Calculated properties

Nb2TiSnS8 [P-1], +1.5% uniaxial strain along [001]
functional: r2SCAN+D3(BJ)
cell parameter a: 6.730 angstrom
b-axis lattice constant: 6.732 angstrom
lattice constant c: 7.133 angstrom
D_calc: 4.027 g/cc
average nearest-neighbor distance ⟨dNN⟩: 2.467 angstrom
min. S–1NN distance: 2.443 angstrom

Mg3In [No. 194]
functional: vdW-DF-cx
V/N: 22.3 Å3/atom

ZnPb4SSe4 [Imm2]
functional: HSE06
theoretical Eg (direct): 1.098 eV

MgTiIrGa [No. 216]
functional: mTASK
directional harmonic mean hole mass ⟨1/mh*⟩⁻¹: 0.609 m0

Zn3S2Se [No. 156], ε_biax = +3% in the (0001) plane
functional: LDA
V/N: 20.2 Å3/atom

PdNiF6 [R-3]
functional: HSE06
V/N: 12.3 Å3/atom

VNbO4 [No. 35]
functional: r2SCAN
total magnetic moment per atom: 0.33 μB per atom

HfZr3Ir4As4 [P-43m]
functional: r2SCAN
E_form: -1.05 eV per atom

AlB2N2P [No. 119], +1.5% [001] uniaxial strain
functional: PET-OMAD-S (machine-learned potential)
V/N: 9.4 Å3/atom

TaNi6In [No. 187]
functional: PBEsol
V/N: 12.1 Å3/atom

L21 ScCu2In, ε_biax = -2% in the (001) plane
functional: HSE06
density of states within about 0.2 eV of the Fermi energy: 0.279 states/eV per atom
average vF: 7.316 10⁵ m/s
E(ε) − E(0): 5.288 meV per atom
mean in-plane normal stress in the tension-positive convention: -2.543 GPa

AgNCO [Cmcm]
functional: r2SCAN+D3(BJ)
V/N: 14.7 Å3/atom

SrCo2Ge2 [No. 139], fixed SrRu2Ge2 cell
functional: LAK
remark: doubtful: the cell isn't fully relaxed
total magnetic moment per atom: 0.67 μB per atom

AgIrS2 [No. 164]
functional: r2SCAN
E_form: -0.30 eV per atom

Sc4Se3STe2 [C2], -2% biaxial strain in the (010) plane
functional: PBEsol
E(ε) − E(0): 8.392 meV per atom
mean in-plane normal stress in the tension-positive convention: -2.735 GPa

Ti4CoP [I422]
functional: PET-OMat-S (machine-learned potential)
V/N: 14.7 Å3/atom

NbW3RuC5 [No. 156]
functional: rSCAN
remark: doubtful: it includes the strain energy of another functional's geometry
E_form: -0.10 eV per atom

TiRhAs [F-43m]
functional: PBEsol
theoretical E_gap: 0.81 eV

LaAuAgGe2 [No. 119]
functional: HSE06
density of states within about 0.2 eV of the Fermi energy: 0.223 states/eV per atom

In2SnS [I-42d], -1.5% biaxial strain in the (001) plane
functional: LDA
lowest zone-center optical phonon frequency (negative if imaginary): 36.76 cm^-1

AgAlSiTe4 [No. 82]
functional: PBEsol
remark: without LO-TO splitting
ω_max(Γ): 358 cm^-1

CaMg5Sb4 [No. 164]
functional: PBEsol
lowest zone-center optical phonon frequency (negative if imaginary): 45.95 cm^-1

NiV [Pm-3m]
functional: PET-OMat-S (machine-learned potential)
remark: without LO-TO splitting
ω_max(Γ): 179 cm^-1

In2Al3GaAs4P2 [No. 8], at 2 gigapascals
functional: DD-RSH-CAM
theoretical E_gap: 1.56 eV